Calculations on an O atom (bonded to 2 In and 2 Ga; 2.98 Å from the defect) at an O vacancy holding two H (charge 0; as two H on metals; the missing O was bonded to 2 Ga and 1 Zn; nearest metals Ga at 1.9 Å, Zn at 2.1 Å, Ga at 2.2 Å, In at 3.4 Å and Ga at 3.7 Å) in reduced-density amorphous InGaZnO4 (ρ = 5.24 g cm⁻³) with r²SCAN (remark: such values missed their lab check; a learned potential made the glass) yield a ¹⁷O quadrupolar coupling constant C_Q of -3.34 MHz and a η (EFG) of 0.59.
Calculations on bis(ethylcyclopentadienyl)ruthenium adsorbed on a full inhibitor layer of pivalic acid (bound by tBuCOOH + OH* → C5H9O2* + H2O; 2.8 per nm²) on amorphous SiO2 with 4.1×10¹⁴ OH/cm² (1.45 nm² cell) with r²SCAN+rVV10 (remark: one patch of a glass that a learned potential made; the slab has a lower form) yield a d_min(H_molecule–H_inhibitor) of 2.19 Å, a height of the precursor's Ru relative to the undisturbed layer's topmost non-H atom of 0.9 Å and a net Bader charge of the adsorbed molecule of 0.01 e.
With r²SCAN, we obtain for brittle cleavage parallel to the (110) crystallographic plane of ruthenium metal (space group Fm-3m) (cut between atomic planes 1.34 Å apart) a cohesive stress at a rigid separation of 1.05 Å of 31.5 GPa, a cohesive stress at a rigid separation of 1.4 Å of 24.6 GPa, a cohesive stress at a rigid separation of 1.9 Å of 15.6 GPa, a cohesive stress at a rigid separation of 2.6 Å of 6.97 GPa and a cohesive stress at a rigid separation of 3.6 Å of 2.00 GPa.
Calculations on an Al atom (in C4H10Al; bonded to 2 C, and to 2 O of the surface) of reacted AlEt3 (split into C4H10Al (on O) and C2H5 (on Mo)) on Mo(110), with half a layer of O in threefold hollows (2×1) (coverage 0.89 per nm²) with r²SCAN ΔSCF on r²SCAN+rVV10 geometries (remark: its lab check passed, but had no case like this; its calibration, in a metal, may not carry over; other products may be lower) yield an Al 2p3/2 BE (vs. EF, one-point calibration to experiment) of 73.06 eV.
Calculations on lead on the hafnium site in monoclinic hafnia (space group P21/c) (net spin 1 μB at charge -1 and 0 μB at charge -2) with r²SCAN (remark: one charge is never the lowest (negative U); the host also self-traps holes; such energies were too low in their lab check) yield an Eem for hole capture at q = -2 (vertical, if radiative) of 1.46 eV and a vertical absorption energy for exciting a valence band electron to the defect at charge -1 of 3.33 eV.
With r²SCAN+rVV10, we obtain for an isolated slab with 6 metal-atom layers built from bulk ferroelectric Pca21 ZrO2 in the (011) orientation (polar axis c, 1×2 cell, with 1 × (O²⁻ added on the positive face and O²⁻ taken off on the negative face) per 76 Å² cell) (remark: not checked against measurements) a ⟨dM–O⟩ for μ_2-O at the negative polar surface of 2.07 Å, an average net Bader charge of O with 2 cation neighbors at the P− surface of -1.34 e, a ⟨dM–O⟩ for μ_3-O at the negative polar surface of 2.16 Å and an average net Bader charge of O with 3 cation neighbors at the P− surface of -1.32 e.
Calculations on an isolated pair of neutral Al and Os atoms (lowest electronic state found, relative to the separate atoms) with scalar-relativistic ωB97M-V (remark: not checked against measurements; lacks spin-orbit coupling, which matters here) yield a pair interaction energy at an interatomic distance of 0.9 Å of 178.5 eV, a pair interaction energy at an interatomic distance of 1 Å of 112.0 eV, a pair interaction energy at an interatomic distance of 1.1 Å of 70.63 eV, a pair interaction energy at an interatomic distance of 1.2 Å of 45.06 eV, a pair interaction energy at an interatomic distance of 1.3 Å of 29.03 eV and a pair interaction energy at an interatomic distance of 1.4 Å of 18.26 eV.
Calculations on Ga on Si's site at the extrinsic stacking fault on (111) in Si (space group Fd-3m) (charge 0, with its carrier, as in a heavily doped crystal) with r²SCAN (VASP) (remark: not checked against measurements) yield an E_seg at the site nearest the fault plane, negative for binding of -0.070 eV and a minimum segregation energy among sites near the fault, negative if attractive of -0.086 eV.
Calculations on wurtzite-type AlN with zinc substituted on 8.33% and hafnium on 8.33% of the cation sites ((0001) film at 0% biaxial strain, one quasi-random Al40Zn4Hf4N48 cell) with HSE06 on r²SCAN+rVV10 geometries (remark: this method missed its lab check) yield a theoretical E_gap (counting any defect levels) of 3.7 eV.
Calculations on germanium on the antimony site in aluminum antimonide (space group F-43m) (in the growth that favours it most, with chemical potentials relative to the elements of 0 eV for Ge and -0.48 eV for Sb) with r²SCAN+rVV10 with HSE06 band edges + a hydrogenic model with r²SCAN's band mass (remark: not checked against measurements) yield an energy of formation for net charge 0 with the electron chemical potential at the VBM of 0.92 eV.
With r²SCAN + a wind-force scattering model, we obtain for the migration of a substitutional Ga impurity atom into a neighboring V_W in tungsten (space group Im-3m) (2.74 Å jump with fractional vector 0.5, 0.5, 0.5) (remark: this method missed its lab check; the calculated sign isn't robust; its sign is often wrong in transition metals) an electron-wind parameter K = ρZ_wind for I ∥ jump vector, counted negative when the wind drives the atom along the electron flow of 22 μΩ-cm.
With r²SCAN+rVV10, we obtain for an F atom (bonded to Si of the surface; one of 2 alike) of reacted F2 (split into 2 × F (on Si)) on bare (010) surface of NiSi (space group Pnma, b < a and b < c) (coverage 0.89 per nm²) (remark: the thin slab distorts; the surface is metastable, as it has a lower form; other products may be lower) an adsorbate–surface F–Si bond length of 1.60 Å and a vertical offset Δz from the highest non-H atom of the pre-adsorption surface of 1.6 Å.